Computed values

r²SCAN+rVV10//rev-vdW-DF2 gives the surface step MoCl$_{4}$* + B* → MoCl$_{3}$* + BCl* on an Mo(110) slab carrying 23.2 preadsorbed B atoms per nm² (1.12 nm² cell) (remark: the same calculation in rev-vdW-DF2 missed its lab check on clean surfaces' barriers; the barrier may be too high, as the path starts above the reactants' lowest state) a change in apparent activation energy relative to the clean surface, both measured from the gas phase of 1.48 eV.
r²SCAN+rVV10//rev-vdW-DF2 gives the elementary step SiH$_{2}$I$_{2}$* → SiHI$_{2}$* + H* on the Si termination of tetragonal MoSi$_{2}$(112) at 12.1 nm⁻² O precoverage (1.24 nm² cell) (remark: the same calculation in rev-vdW-DF2 missed its lab check on clean surfaces' barriers; the layer has a lower arrangement that the search missed; the surface itself rearranges; may include a further rebuilding of the surface; it binds differently on the clean surface) a change in apparent activation energy relative to the clean surface, both measured from the gas phase of 0.74 eV.
rev-vdW-DF2 predicts that the reaction Ru(tmm)(CO)3* + O* → Ru(CH2C(CH)CH2)(CO)3* + OH* on Ru(0001) precovered with 10.1 O per nm² (1.59 nm² cell, tmm: trimethylenemethane) (remark: this method missed its lab check on clean surfaces' barriers; the clean surface's cell may differ in width) has a change in apparent activation energy relative to the clean surface, both measured from the gas phase of 2.86 eV.
RPBE//rev-vdW-DF2 predicts that the reaction Ru(chd)* → Ru* + chd* on Al-terminated RuAl(100) precovered with 9.3 Al per nm² (1.07 nm² cell, chd: 1,3-cyclohexadiene) (remark: only an estimate, as no saddle converged; the clean surface's value is doubtful) has a change in apparent activation energy relative to the clean surface, both measured from the gas phase of -1.28 eV.
optB88-vdW//rev-vdW-DF2 predicts that the reaction AlH3(N(CH3)3)* → AlH2(N(CH3)3)* + H* on Al-terminated θ-CuAl2(001) precovered with 2.2 dmap per nm² (1.83 nm² cell, dmap: 1-dimethylamino-2-propoxide) (remark: the same calculation in rev-vdW-DF2 missed its lab check on clean surfaces' barriers; the saddle has no imaginary mode on a rigid slab; the surface itself rearranges; the clean surface's cell may differ in width) has a change in apparent activation energy relative to the clean surface, both measured from the gas phase of 0.61 eV.
rev-vdW-DF2 gives the reaction Co(tmeda)Cl2* + Si* → Co(tmeda)Cl* + SiCl* on Co/Si-terminated CoSi(100) precovered with 14.1 Si per nm² (1.56 nm² cell, tmeda: tetramethylethylenediamine) (remark: this method missed its lab check on clean surfaces' barriers; the surface itself rearranges; the clean surface was searched harder than the layer; it binds differently on the clean surface; the clean surface's cell may differ in width) a change in apparent activation energy relative to the clean surface, both measured from the gas phase of 1.97 eV.
r²SCAN+rVV10//rev-vdW-DF2 gives the reaction SiH4* → SiH3* + H* on Ni/Si-terminated NiSi(111) precovered with 1.3 (Cp) per nm² (1.54 nm² cell) (remark: the same calculation in rev-vdW-DF2 missed its lab check on clean surfaces' barriers; the barrier may be too low, as DFT didn't follow the whole path; the clean surface's cell may differ in width; the clean surface's value is doubtful; it binds differently on the clean surface; the top lies below the separated reactants or products) a change in apparent activation energy relative to the clean surface, both measured from the gas phase of -0.18 eV.
optB88-vdW//rev-vdW-DF2 predicts that the reaction SiHF* → SiH* + F* on Si-terminated C54-TiSi2(111) precovered with 17.6 Si per nm² (1.36 nm² cell) (remark: the same calculation in rev-vdW-DF2 missed its lab check on clean surfaces' barriers; the layer has a lower arrangement that the search missed; the surface itself rearranges; the layer rearranges into a lower form than its reference; the search may have missed a lower arrangement of the layer) has a change in apparent activation energy relative to the clean surface, both measured from the gas phase of -0.35 eV.
optB88-vdW//rev-vdW-DF2 gives the reaction Ni(CH2CHCH2)(Cp)* → Ni(cyclo[CCHCHCHCH])(CH2CHCH2)* + H* on Al/Ni-terminated NiAl(110) precovered with 12.8 Al per nm² (0.94 nm² cell) (remark: the same calculation in rev-vdW-DF2 missed its lab check on clean surfaces' barriers; it binds differently on the clean surface) a change in apparent activation energy relative to the clean surface, both measured from the gas phase of 0.07 eV.
rev-vdW-DF2 predicts that the reaction Si2Cl6* → 2 SiCl3* on Si-terminated NbSi2(10-12) precovered with 3.9 CH3O per nm² (1.53 nm² cell) (remark: this method missed its lab check on clean surfaces' barriers; the surface itself rearranges; the layer rearranges into a higher form than its reference, and a lower one may exist; the clean surface's value is doubtful; only an estimate, as no saddle converged; it binds differently on the clean surface) has a change in apparent activation energy relative to the clean surface, both measured from the gas phase of 0.27 eV.
rev-vdW-DF2 gives the surface reaction HCOOH_ads → COOH_ads + H_ads on Rh(111) with 6.0 × 10¹⁴ cm⁻² of preadsorbed Cl (1.01 nm² cell) (remark: this method missed its lab check on clean surfaces' barriers; the clean surface's value is doubtful) a change in apparent activation energy relative to the clean surface, both measured from the gas phase of 0.11 eV.
RPBE//rev-vdW-DF2 predicts that the elementary step H$_{2}$* → 2H* on Ir(111) in the presence of 5.8 CO* per nm² (1.03 nm² cell) (remark: the saddle is mainly another motion than the bond's breaking; the clean surface's value is doubtful) has a change in apparent activation energy relative to the clean surface, both measured from the gas phase of 0.13 eV.
optB88-vdW//rev-vdW-DF2 gives the reaction Ti(CH3CH(CH3)O)4* → Ti(CH3CH(CH3)O)3(CH3C(CH3)O)* + H* on Al-terminated Al3Ti(110) precovered with 5.9 CH3 per nm² (1.87 nm² cell) (remark: the same calculation in rev-vdW-DF2 missed its lab check on clean surfaces' barriers; the barrier may be too low, as DFT didn't follow the whole path; it binds differently on the clean surface) a change in apparent activation energy relative to the clean surface, both measured from the gas phase of 2.52 eV.